Calculated properties

a-Si–Y–La–O–N (22 at.% Si, 12 at.% Y, 6 at.% La, 38.4 at.% O and 21.6 at.% N) was studied in r²SCAN (remark: a learned potential made the glass), where its calculated energy gap including band tails equals 3.322 eV.
amorphous Si8Te52S40 was studied in r2SCAN+rVV10 (remark: a learned potential made the glass; this method failed its lab check; its conductivities tend to be low), where its κ_AF at 100 K equals 0.126 W/mK, its κ_AF at 150 K equals 0.132 W/mK, its κ_AF at 200 K equals 0.135 W/mK, its κ_AF at 250 K equals 0.137 W/mK, its κ_AF at 400 K equals 0.138 W/mK and its κ_AF at 500 K equals 0.139 W/mK.
Within r2SCAN+rVV10, amorphous Ti52Si30La18 oxide (remark: a learned potential made the glass) is found to have a ρ of 3.954 g/cm^3, a modulus of elasticity of 92.651 GPa, an average cation coordination of 5.350, a mean nearest-neighbour bond distance of 2.017 Å and a formation energy E_f of -3.292 eV/atom.
Cerium incorporated on the zirconium site (Ce_Zr) in a-ZrO2 was studied in HSE (remark: this method failed its lab check; a learned potential made the glass; the carrier often lies away from the defect), where its standard deviation of the (+1/0) charge transition level above the VBM across sites equals 0.18 eV.
amorphous Zn71Ge15W14 oxide was studied in r2SCAN+rVV10 (remark: a learned potential made the glass; this method failed its lab check; its conductivities tend to be low), where its κ_AF at 600 K equals 0.739 W/mK.
amorphous Ge45Sb18Se37 was studied in r2SCAN+rVV10 (remark: a learned potential made the glass; this method failed its lab check; its conductivities tend to be low), where its κ_AF at 600 K equals 0.196 W/mK.
a-In–Ga–Ge–O (17.1 at.% In, 10.6 at.% Ga, 10.2 at.% Ge and 62 at.% O) was studied in r2SCAN+rVV10 (remark: a learned potential made the glass), where its electronic contribution to the dielectric constant equals 3.77 and its ε_s equals 12.1.
a-GeTeSe (atomic ratio Ge:Te:Se = 50:35:15) was studied in r2SCAN with HSE06's shift (remark: a learned potential made the glass), where its optical constant n at 1550 nm equals 4.355.